According to r²SCAN, copper replacing hafnium in ordered Hf0.5Zr0.5O2 (Cmmm) (remark: the spin is unsure) has a m_loc(Cu), q = -2, PAW-sphere projection of 0.69 Bohr magnetons.